With GGA-PBEsol, we obtain for random substitution of aluminum by tantalum in AlRu [Pm-3m] (concentration 12% on the aluminum sublattice, 6.1 per 100 sites overall) a typical nearest-neighbour Ta–Ta separation of 3.86 angstrom, a typical separation of Ta from its nearest Al neighbour of 2.97 angstrom, a typical separation of Ta from its nearest Ru neighbour of 2.59 angstrom, a typical nearest-neighbour Al–Al separation of 2.96 angstrom, a typical separation of Al from its nearest Ru neighbour of 2.57 angstrom and a typical nearest-neighbour Ru–Ru separation of 2.96 angstrom.